Simulation summary

## one Hf atom on a free-standing pristine PtS2 monolayer with the octahedral 1T structure
r2SCAN+rVV10 results
remark: not checked against measurements
Eb for penetration through the sheet, from the most stable site: 3.04 eV

## Ir adatom on free-standing O-doped 1H-MoSe2 monolayer (one upper-face Se replaced by O)
HSE06+rVV10 on r2SCAN+rVV10 geometries results
remark: not checked against measurements
Eb for penetration through the sheet, from the most stable site: 1.41 eV

## one Ru atom on free-standing monolayer 1H-WSe2 with one W vacancy
rev-vdW-DF2 on r2SCAN+rVV10 geometries results
remark: not checked against measurements; the saddle is unconfirmed; leaving the opening costs more
Eb for penetration through the sheet, from the most stable site: 5.64 eV

## one Hf atom on free-standing graphene with a divacancy whose 4 rim atoms are replaced by N and O in turn
r2SCAN+rVV10 results
remark: not checked against measurements; leaving the opening costs more
Eb for penetration through the sheet, from the most stable site: 2.88 eV

## Hf adatom on free-standing 1L 1H-MoSe2 with one V_Mo point defect
RPBE on r2SCAN+rVV10 geometries results
remark: not checked against measurements; leaving the opening costs more
Eb for penetration through the sheet, from the most stable site: 6.35 eV

## one Y atom on a free-standing pristine SnS2 monolayer with the octahedral 1T structure
r2SCAN+rVV10 results
remark: not checked against measurements; a lower path may be missing
Eb for penetration through the sheet, from the most stable site: 4.06 eV

## Cr (single atom) / free-standing pristine 1L 1H-MoTe2
HSE06+rVV10 on r2SCAN+rVV10 geometries results
remark: not checked against measurements; the top is a crossing of two electronic states; assumes that the spin changes freely
Eb for penetration through the sheet, from the most stable site: 2.12 eV

## In adatom on free-standing 1L 1H-MoS2 with one V_Mo point defect
RPBE on r2SCAN+rVV10 geometries results
remark: not checked against measurements; leaving the opening costs more
Eb for penetration through the sheet, from the most stable site: 1.05 eV

## one iron atom on an unsupported GaS monolayer with one sulfur vacancy on the upper side
RPBE on r2SCAN+rVV10 geometries results
remark: not checked against measurements; leaving the opening costs more
Eb for penetration through the sheet, from the most stable site: 2.85 eV

## single Pt adatom on a free-standing pristine InSe monolayer
RPBE on r2SCAN+rVV10 geometries results
remark: not checked against measurements
Eb for penetration through the sheet, from the most stable site: 2.04 eV

## single Au atom on freestanding monolayer 1H-WS2 with one W and three adjacent S atoms removed from the upper face
r2SCAN+rVV10 results
remark: not checked against measurements; leaving the opening costs more
Eb for penetration through the sheet, from the most stable site: 0.56 eV

## Mo adatom on free-standing O-doped 1H-MoS2 monolayer (one upper-face S replaced by O)
r2SCAN+rVV10 results
remark: not checked against measurements; assumes that the spin changes freely
Eb for penetration through the sheet, from the most stable site: 3.42 eV

## Pd adatom on free-standing 1T-phase PtSe2 monolayer with a single Pt monovacancy
HSE06+rVV10 on r2SCAN+rVV10 geometries results
remark: not checked against measurements; may not be converged; a much deeper state that heals the lattice may be missing; the highest hop lies on one face, not in the crossing
Eb for penetration through the sheet, from the most stable site: 2.34 eV

## Li adatom on free-standing 1L 1H-WSe2 with one V_W point defect
RPBE on r2SCAN+rVV10 geometries results
remark: not checked against measurements; leaving the opening costs more
Eb for penetration through the sheet, from the most stable site: 0.99 eV

## one vanadium atom on an unsupported 1H-NbS2 monolayer with a pair of sulfur vacancies stacked directly above one another in the two faces
rev-vdW-DF2 results
remark: not checked against measurements; a lower state that displaces an atom of the sheet isn't counted; a site away from the opening is lower
Eb for penetration through the sheet, from the most stable site: 2.00 eV

## one Ga atom on free-standing monolayer 1H-WS2 with a vacancy of one W and three of its S neighbours (cut from the upper face)
rev-vdW-DF2 on r2SCAN+rVV10 geometries results
remark: not checked against measurements; leaving the opening costs more
Eb for penetration through the sheet, from the most stable site: 0.70 eV

## one Ir atom on free-standing pristine monolayer 1H-WSe2, at 4% biaxial tension
RPBE on r2SCAN+rVV10 geometries results
remark: not checked against measurements
Eb for penetration through the sheet, from the most stable site: 1.21 eV

## Re adatom on free-standing O-doped 1H-MoS2 monolayer (one upper-face S replaced by O)
r2SCAN+rVV10 results
remark: not checked against measurements
Eb for penetration through the sheet, from the most stable site: 3.21 eV

## Ca adatom on free-standing 1L 1H-WS2 with one V_W point defect
rev-vdW-DF2 on r2SCAN+rVV10 geometries results
remark: not checked against measurements; leaving the opening costs more
Eb for penetration through the sheet, from the most stable site: 1.82 eV

## single Ta adatom on a free-standing pristine GaSe monolayer
RPBE on r2SCAN+rVV10 geometries results
remark: not checked against measurements; the highest hop lies on one face, not in the crossing; a lower state that displaces an atom of the sheet isn't counted
Eb for penetration through the sheet, from the most stable site: 3.17 eV

## Mo adatom on free-standing O-doped 1H-WSe2 monolayer (one upper-face Se replaced by O)
RPBE on r2SCAN+rVV10 geometries results
remark: not checked against measurements; assumes that the spin changes freely; a lower state that displaces an atom of the sheet isn't counted
Eb for penetration through the sheet, from the most stable site: 1.58 eV

## Ru (single atom) / free-standing pristine 1L 1H-MoTe2
RPBE on r2SCAN+rVV10 geometries results
remark: not checked against measurements
Eb for penetration through the sheet, from the most stable site: 2.00 eV

## Sc adatom on free-standing 1L 1H-WSe2 with one V_W point defect
HSE06+rVV10 on r2SCAN+rVV10 geometries results
remark: not checked against measurements; leaving the opening costs more
Eb for penetration through the sheet, from the most stable site: 4.91 eV

## single Re adatom on a free-standing pristine GaS monolayer
RPBE on r2SCAN+rVV10 geometries results
remark: not checked against measurements; may not be converged; the highest hop lies on one face, not in the crossing
Eb for penetration through the sheet, from the most stable site: 3.72 eV

## one Fe atom on free-standing monolayer GaSe with one Se vacancy in the upper face
HSE06+rVV10 on r2SCAN+rVV10 geometries results
remark: not checked against measurements; leaving the opening costs more
Eb for penetration through the sheet, from the most stable site: 2.40 eV

## one Ti atom on free-standing pristine monolayer 1H-MoTe2
RPBE on r2SCAN+rVV10 geometries results
remark: not checked against measurements; assumes that the spin changes freely
Eb for penetration through the sheet, from the most stable site: 3.10 eV

## Zr (single atom) / free-standing pristine 1L 1H-MoTe2
HSE06+rVV10 on r2SCAN+rVV10 geometries results
remark: not checked against measurements; the top is a crossing of two electronic states; assumes that the spin changes freely
Eb for penetration through the sheet, from the most stable site: 4.14 eV

## single Cu adatom on a free-standing pristine GaSe monolayer
r2SCAN+rVV10 results
remark: not checked against measurements
Eb for penetration through the sheet, from the most stable site: 1.01 eV

## single Mn adatom on a free-standing pristine InSe monolayer
r2SCAN+rVV10 results
remark: not checked against measurements; the top is a crossing of two electronic states; may not be converged
Eb for penetration through the sheet, from the most stable site: 0.78 eV

## Y adatom on free-standing 1L 1H-MoSe2 with one V_Mo point defect
RPBE on r2SCAN+rVV10 geometries results
remark: not checked against measurements; leaving the opening costs more
Eb for penetration through the sheet, from the most stable site: 3.80 eV

## one Bi atom on free-standing monolayer 1H-MoS2 with one Mo vacancy
RPBE on r2SCAN+rVV10 geometries results
remark: not checked against measurements; assumes that the spin changes freely; leaving the opening costs more
Eb for penetration through the sheet, from the most stable site: 1.63 eV

## one W atom on free-standing pristine monolayer 1H-WSe2, at 6% biaxial tension
rev-vdW-DF2 on r2SCAN+rVV10 geometries results
remark: not checked against measurements
Eb for penetration through the sheet, from the most stable site: 2.76 eV